| Formula | Space group | Theory | Result |
|---|---|---|---|
| VWFe2 | P4/mmm, #123 | DFT (r2SCAN) | resistivity times mean free path along worst axis 13.0 ×10⁻¹⁶ Ω m²; spin polarisation of current 7 % |
| La6PtAs2S3 | C2/m, #12 | r²SCAN+rVV10 | states at Fermi level with spin-orbit coupling 0.61 per eV per atom |
| BaMg4AgIn2 | R-3m, #166 | DFT (r2SCAN) | electrons per atom (filled shells, Ba 5p) 6.0; band centre from the Fermi level (filled shells, Ba 5p) -14.03 eV; electrons per atom (filled shells, Ag 4d) 9.9; band centre from the Fermi level (filled shells, Ag 4d) -5.47 eV; electrons per atom (filled shells, In 5s) 1.6; band centre from the Fermi level (filled shells, In 5s) -5.64 eV |
| Sr6La4Zn3Ru2O20 | P1, #1 | DFT (r2SCAN) | mean Bader basin volume (Sr) 16.6 Å³; mean Bader basin volume (La) 18.4 Å³; mean Bader basin volume (Zn) 8.0 Å³; mean Bader basin volume (Ru) 9.4 Å³; mean Bader basin volume (O) 13.5 Å³ |
| Hf3Ni2Zn3 | P-62m, #189 | DFT (r2SCAN) | quadrupole coupling size (Ni) 18.2 MHz; highest NQR line (Ni) 9.09 MHz; field gradient Vzz (Zn) -4.23 ×10²¹ V/m²; field gradient's asymmetry (Zn) 0.98; quadrupole coupling size (Zn) 12.5 MHz; highest NQR line (Zn) 3.31 MHz |
| Au3ZnGa2 | Pmmn, #59 | DFT (r2SCAN) | electrons per atom (filled shells, Ga 4p) 2.4; band centre from the Fermi level (filled shells, Ga 4p) -4.30 eV |
| L12 Co3Al | - | DFT (r2SCAN) | energy of formation -0.16 eV/atom |
| SrZrO3 | P4/mbm | DFT (r2SCAN) | electrons per atom (filled shells, Zr 4d) 1.8; band centre from the valence band top (filled shells, Zr 4d) -2.79 eV; electrons per atom (filled shells, O 2p) 5.1; band centre from the valence band top (filled shells, O 2p) -1.71 eV |
| RbAg2Hg2F7 | Immm, #71 | DFT (r2SCAN) | mean Bader basin volume (Rb) 27.3 Å³; mean Bader basin volume (Ag) 19.4 Å³; mean Bader basin volume (Hg) 17.7 Å³; mean Bader basin volume (F) 15.1 Å³ |
| Y2Ag2TeSe3 | Cm, #8 | r²SCAN+rVV10 | volume 25.4 Å³/atom |
| Fe4Sb3 | C2/m, #12 | DFT (r2SCAN) | plasma frequency 3.68 eV; rms Fermi velocity 4.55 ×10⁵ m/s; resistivity times mean free path 20.6 ×10⁻¹⁶ Ω m²; lowest plasma frequency 2.93 eV; highest plasma frequency 4.17 eV; resistivity times mean free path along best axis 17.4 ×10⁻¹⁶ Ω m² |
| CsTlVS3 | P-1, #2 | r²SCAN+rVV10 | electron density of states mass 3.8 m_e; effective density of conduction states at 300 K 1.8e+20 per cm³; distance to the next conduction band 0.40 eV; hole mass 3.9 m_e; hole density of states mass 5.2 m_e; effective density of valence states at 300 K 3e+20 per cm³ |